r²SCAN shifted to the HSE06 gap + spin-orbit coupling run on CsScPo2 (P63/mmc) finished: computed onset above band gap = 0.50 eV, onset of direct absorption at 10 per μm = 1.53 eV, direct absorption at 589 nm = 24 per μm, efficiency of an ideal solar cell 0.5 μm thick by direct absorption = 11.9 %
r²SCAN+U shifted to the HSE06 gap run on Sr2BiCrO6 (C2/m) finished: computed onset above band gap = 0.35 eV, onset of direct absorption at 10 per μm = 2.76 eV, direct absorption at 589 nm = 0.063 per μm, efficiency of an ideal solar cell 0.5 μm thick by direct absorption = 14.2 %